Simulation summary

optB88-vdW//rev-vdW-DF2 run on decomposition of surface-bound N2O to surface-bound NO and N on Ir(111) with 9.7 coadsorbed O atoms per nm², supercell area of 1.03 nm² (remark: not checked against measurements; the layer rearranges into a higher form than its reference, and a lower one may exist; the search may have missed a lower arrangement of the layer) finished: surface reaction energy ΔE, each adsorbate in its own cell = 0.80 eV
optB88-vdW//rev-vdW-DF2 run on SiH3N(CH3)2* dissociating to N(CH3)2* + SiH3* on Mo/Si-terminated tetragonal MoSi2 (110) (remark: not checked against measurements) finished: surface reaction energy ΔE, each adsorbate in its own cell = 0.20 eV
optB88-vdW//rev-vdW-DF2 run on H atom transfer from adsorbed CHC to the Al-terminated Ni2Al3(10-11) surface, leaving C2* (remark: not checked against measurements) finished: surface reaction energy ΔE, each adsorbate in its own cell = 0.23 eV
optB88-vdW//rev-vdW-DF2 run on the reaction NH3* + O* → NH2* + OH* on Al/Ru-terminated RuAl(110) (remark: not checked against measurements) finished: surface reaction energy ΔE, each adsorbate in its own cell = 0.42 eV